a-InGaZnO4 at a low density of 4.75 g/cm³, O atom (neighbours Zn at 1.97 Å (which has 5 O), Zn at 2.02 Å (4 O), In at 2.15 Å (5 O), In at 2.23 Å (6 O)), defect-free, melt-quenched sample 2, broadened by 1 eV, energy scale aligned to the experimental peak of ZnO
functional: LAK with a full core hole on r²SCAN geometries
remark: such values missed their lab check; a learned potential made the glass
onset of the O K-edge absorption (where the cross-section reaches 0.25 Mb): 531.30 eV
centroid of the O K-edge absorption (over 528 to 548 eV): 538.41 eV
peak energy of the O K-edge absorption (1st of 3 peaks): 533.6 eV
peak energy of the O K-edge absorption (2nd of 3 peaks): 537.2 eV
peak energy of the O K-edge absorption (3rd of 3 peaks): 540.5 eV